Calculated properties

Within BLYP, Br on the O site in paratellurite (tellurium(IV) oxide) (on 1 of 16 sublattice sites) (remark: doubtful: it includes the strain energy of another functional's geometry) is found to have an energy of substitution of 2.84 eV. Within MS1, Mg substituting for In (site 1 of 3) in Pt3In2 in P63/mmc (1 in 16) (remark: doubtful: it includes the strain energy of another functional's geometry) is found to have an energy of substitution of -0.37 eV. Ge on the C site (site 1 of 2) in C3Hf8N4 in No. 12 (on 1 of 6 sublattice sites) was studied in OFR2 (remark: doubtful: it includes the strain energy of another functional's geometry), where its energy of substitution equals 4.34 eV. Ga substituting for Si (site 3 of 5) in Ge2Si5C5 in P3m1 (1 in 20) was studied in LDA (remark: doubtful: it includes the strain energy of another functional's geometry), where its energy of substitution equals -0.15 eV. Bi on the Se site (next to 3 Cd and 1 Ga) in AgCd2GaS2Se2 in No. 8 (on 1 of 8 sublattice sites) was studied in PET-OMat-S+D3(BJ) (machine-learned potential), where its energy of substitution equals 2.27 eV. Se on the Te site in scandium copper telluride Sc4CuTe in No. 11 (on 1 of 4 sublattice sites) was studied in r²SCAN, where its energy of substitution equals -0.59 eV. Fe on the Sn site in zinc tin antimonide in No. 122 (on 1 of 8 sublattice sites) was studied in PBEsol, where its energy of substitution equals 1.71 eV. Sb on the Te site in S2Sn3Te2 in No. 2 (on 1 of 10 sublattice sites) was studied in r²SCAN, where its energy of substitution equals 0.71 eV. As substituting for Te in BeCu2SnTe4 in I-4 (1 in 16) was studied in PET-MAD-S 1.6+D3(BJ) (machine-learned potential), where its energy of substitution equals 0.54 eV. Fe substituting for Ru in Ta6CrRu in I4/mmm (1 in 4) was studied in PBEsol, where its energy of substitution equals 0.84 eV. Within HSE06, Se on the S site (4-fold site) in magnesium disulfate in No. 2 (on 1 of 8 sublattice sites) is found to have an energy of substitution of 3.41 eV. Re substituting for Ta in TaCo2 in Fd-3m (1 in 8) was studied in PET-OMat-S (machine-learned potential), where its energy of substitution equals 0.52 eV.